At the r²SCAN level, amorphous Ni$_{53}$Ir$_{29}$Si$_{5}$N$_{13}$ (remark: a learned potential made the glass) shows a mass density (ρ) of 12.7 g cm⁻³.
According to r2SCAN+rVV10, amorphous (SiO$_{2}$)$_{0.693}$(Al$_{2}$O$_{3}$)$_{0.307}$ (remark: a learned potential made the glass) has a mass density (ρ) of 2.54 g cm⁻³.
According to r2SCAN+rVV10, amorphous As$_{50}$Te$_{13}$Se$_{37}$ (remark: a learned potential made the glass) has a mass density (ρ) of 4.700 g cm⁻³, a Young modulus of 17.386 GPa, an average coordination number of 2.510, a bond length averaged over all bonds of 2.490 Å and an energy of formation of 0.023 eV/atom.
According to r²SCAN, amorphous Cu$_{63}$Ti$_{14}$Ni$_{7}$N$_{16}$ (remark: a learned potential made the glass; the alloy has partly unmixed; some cells are partly ordered) has a mass density (ρ) of 7.53 g cm⁻³.